Simulation summary

| formula | symmetry | system | functional | result |
|---|---|---|---|---|
| ZnRh6Ir | P4/mmm | - | HSE06 | density of states within about 0.4 eV of the Fermi level 0.609 states/eV per atom |
| HfNb2Te6 | C2/m | - | rev-vdW-DF2 | volume 27.3 Å³/atom |
| TaWMo | Fmm2 | (100) surface, 6.4 Å film | MACE-MPA-0 (machine-learned potential) | surface energy 3.52 J/m2 |
| FeMn3B2C2 | Pm | - | r2SCAN+rVV10 | net magnetic moment 1.41 μB/atom |